First-principles data

TiAgCuAl9 (P4mm), neutral Ag antisite on the Al site (AgAl) (next to 8 Al and 4 Ti), supercell size: 24 atoms, reference: pure elements; r²SCAN; defect formation enthalpy ΔH_f 0.73 eV
GaSi2GeC3N (Pm); rev-vdW-DF2; E_form -0.17 eV atom⁻¹
(10-10) VAl5 surface (P6322), film thickness 12.6 Å; r²SCAN (remark: doubtful); total magnetic moment per atom 0.16 μ_B/atom
KSnF3 (R-3), O-on-F substitution (OF), 16.7% O substitution; PBEsol; calculated widest band gap in the vicinity of the Fermi level 2.429 eV; calculated electronic gap between occupied and empty levels 0.360 eV
ZrPdSi (Pnma), As-on-Si substitution (AsSi), 1 of 8 replaced; PBEsol; energy of substitution 0.06 eV
Sn2Se3 (P-3m1), two-dimensional structure, 2 layers thick; r²SCAN+D3(BJ); density of states N(E) averaged over approximately E_F ± 0.2 eV 0.356 states/eV per atom
Ba3In2Bi4, (010) film, about 7 Å thick (on the ordered crystal's own axes); r²SCAN; calculated band-gap energy 0.23 eV
RuRh2Pt (I4/mmm); PET-OMat-S (machine-learned potential); bulk modulus K 261 GPa
Sc3ZrSn2N2 (P3m1); r²SCAN+SOC; density of states N(E) averaged over approximately E_F ± 0.4 eV 0.377 states/eV per atom
ScGaMgO4 (R3m), Li substituting for Mg, 1 in 4; r²SCAN; cell parameter a 3.307 Å; cell parameter along the c axis 24.96 Å; average distance from the dopant site to its 4 nearest neighbors 1.991 Å; lattice volume change on a per-atom basis -0.224 %
(0001) MnNi3 surface (R-3m), film thickness 16.2 Å; HSE06; calculated band-gap energy 0.00 eV [expt.: bulk MnNi3 (ordered fcc, Pm-3m): band gap = 0 eV (metallic, no gap)]
(010) ordered Ga0.5Al0.5N surface (Cm), film thickness 6.3 Å; r²SCAN; specific surface energy 2.22 J/m^2
(10-10) LaRhIn surface (P-62m), film thickness 19.6 Å; PET-OMat-S (machine-learned potential); specific surface energy 0.82 J/m^2
Ir2Co3PtAl2 (Pmmm); HSE06; calculated band-gap energy 0.00 eV
W5Ag (Cmmm), (010) surface, 13.9 Å film; WC; density of states N(E) averaged over approximately E_F ± 0.2 eV 0.975 states/eV per atom
CoGaGe (Pnma); MACE-MPA-0 (machine-learned potential); polycrystalline shear modulus in the Voigt-Reuss-Hill approximation 55.73 GPa; isotropic Young's modulus in the Voigt–Reuss–Hill (VRH) scheme 144.0 GPa; ν_VRH 0.292
SrRhCoO6 (P312); PBEsol; density of states N(E) averaged over approximately E_F ± 0.4 eV 0.769 states/eV per atom; near-E_F spin polarization -3.29 %; largest single-site spin moment (m_max) 0.436 μB
SrZrP2O8 (P-1), Se-on-O substitution (SeO) (site 7 of 8), 1 of 32 replaced; PBEsol (remark: doubtful: the cell isn't fully relaxed); energy of substitution 4.47 eV
Hf2ZrN2 (R3m), H-on-N substitution (HN) (next to 3 Hf and 3 Zr), 1 of 14 replaced; rev-vdW-DF2 (remark: doubtful: it includes the strain energy of another functional's geometry); energy of substitution 3.64 eV
In4Ga3AlP8 (Pm), neutral In vacancy (site 1 of 4), 32-atom cell; r²SCAN (remark: doubtful); net spin magnetization integrated over the cell 1.001 μB
(100) W2Mo8Cr surface (C2/m), film thickness 22.9 Å; r²SCAN+rVV10; specific surface energy 4.08 J/m^2
Hf2FeCu (P4/mmm); HSE06; calculated band-gap energy 0.00 eV
TeSe (P212121), (010) surface, 9.9 Å film; PBEsol; average nearest-neighbor distance ⟨d_NN⟩ 2.619 Å; z_max − z_min of the slab's atomic positions 7.524 Å; minimum atomic pair distance r_min 2.502 Å
monoclinic ZrO2 (P21/c), Lu-on-Zr substitution (LuZr), 6.25% Lu substitution; r²SCAN; net spin magnetization integrated over the cell 1 μB; largest single-site spin moment (m_max) 0.109 μB